First-principles data

1. Ca2Pd3Bi in R-3m, neutral Pd-on-Bi antisite, 24-atom cell: r2SCAN+rVV10 D(E) averaged from about 0.4 eV below to about 0.4 eV above EF 0.398 states/eV per atom
2. Ge13 Sn1 in Imm2, neutral V_Ge center (site 3 of 7), 28-atom cell, Sn-rich: hybrid DFT (HSE06) (remark: doubtful: it includes the strain energy of another functional's geometry) defect formation energy 2.40 eV
3. PdAu in C2/m, Cu substituting for Au, 1 in 18: PET-MAD-S 1.6 (machine-learned potential) substitution energy E_sub 0.00 eV
4. Mo3 Te8 V1 in P-6m2, neutral Vac_Te center (site 3 of 4), 36-atom cell, from the pure elements: MACE-MPA-0 (machine-learned potential) (remark: doubtful: it includes the strain energy of another functional's geometry) defect formation energy 1.97 eV
5. Au1 Rb1 S2 Se1 in C2/c, (100) surface, 12.1 Å film: hybrid DFT (HSE06) calculated min. direct gap 2.627 eV
6. tetragonal Heusler FeRh2Sn, neutral V_Fe center, 32-atom cell: DFT (PBEsol) D(E) averaged from about 0.4 eV below to about 0.4 eV above EF 0.704 states/eV per atom, spin polarization around the Fermi energy -44.18 %, M_tot per cell 26.7 μB, max. atomic spin moment ms 3.183 μB
7. rock-salt strontium polonide, (001) surface, 16.9 Å film: r2SCAN+SOC electron affinity χ 2.46 eV
8. C1 N2 Si1 in Pmn21: RPA@r2SCAN E_mix (ref. CN and SiN, both Pnnm) 251.3 meV atom⁻¹
9. Ag1 Cl2 I2 Li1 Tl2 in Pmm2: DFT (PBEsol) heat of formation -0.88 eV atom⁻¹
10. Al1 Au1 S2 in Ibam: r2SCAN+D3(BJ) hole effective mass (harmonic mean over directions) 0.298 mₑ, Voigt–Reuss–Hill shear modulus 18.60 GPa, VRH Young's modulus 46.73 GPa, polycrystalline Poisson's ratio ν (Hill average) 0.256
11. Ag2 Ca1 Zn2 in I4/mmm, (100) surface, 8.3 Å film: r2SCAN+D3(BJ) (remark: doubtful) D(E) averaged from about 0.2 eV below to about 0.2 eV above EF 0.451 states/eV per atom
12. Y3NiGa3Sn2 in P-62m, (10-10) surface, 6.2 Å film: PBEsol+DMFT max. long-lived d moment (PM state) 0.038 μB, instantaneous d-shell moment (maximum over sites) 1.021 μB, quasiparticle mass renormalisation 1.033
13. K8 Na3 Tl13 in R-3m: DFT (r2SCAN) (remark: doubtful: the average over energy may be far from the value at the Fermi level itself, and can even change the other way) D(E) averaged from about 0.4 eV below to about 0.4 eV above EF 0.434 states/eV per atom
14. Cu8 Ni1 in I4/mmm: MEAM (force field) c44 86.41 GPa, polycrystalline Poisson's ratio ν (Hill average) 0.332, longitudinal wave speed cL in a polycrystal 4.974 km/s, transverse elastic wave velocity in the polycrystal 2.493 km/s, Debye temperature ΘD from the average sound velocity 366.7 K
15. Bi1 Mg2 O6 Rh1 in R3: r2SCANh calculated HOMO-LUMO energy gap ΔEHL 1.239 eV
16. Hf1 La2 O6 Sr1 in R3, P_O center (next to 1 Hf, 2 La and 1 Sr), 1 in 18: DFT (PBEsol) substitution energy E_sub 6.43 eV
17. K1 Na2 Sb1 in Fm-3m: hybrid DFT (HSE06) calculated min. direct gap 1.482 eV; vs experiment: band gap 1.0 eV (cubic, AlCu2Mn type, p-type)
18. Al1 Hf4 P1 in P4/mcc, Y_Hf center, 1 in 16: TM D(E) averaged from about 0.4 eV below to about 0.4 eV above EF 0.694 states/eV per atom
19. Hf1 S4 Ti1, Nb_Hf center in a sheet, 1 in 6: PET-OMat-S (machine-learned potential) substitution energy E_sub 1.87 eV
20. CaHf3N4 in P63/mmc: DFT (PBEsol) bulk elastic modulus 222 GPa
21. hexagonal MnCoGe in P63/mmc, Zn_Mn center, 1 in 12: DFT (r2SCAN) substitution energy E_sub 1.07 eV
22. Cs1 F5 Pb2 in I4/mmm, (100) surface, 11.8 Å film: DFT (PBEsol) (remark: doubtful: the cell's symmetry or starting geometry may have kept it from a lower structure) IP 5.01 eV
23. TiV4Pt5 in P4/mmm, (110) surface, 7.6 Å film: DFT (r2SCAN) surface energy σ 2.73 J m⁻²
24. La3Co2Ga3 in C2/m, (010) surface, 8.7 Å film: DFT (r2SCAN) surface energy σ 1.35 J m⁻²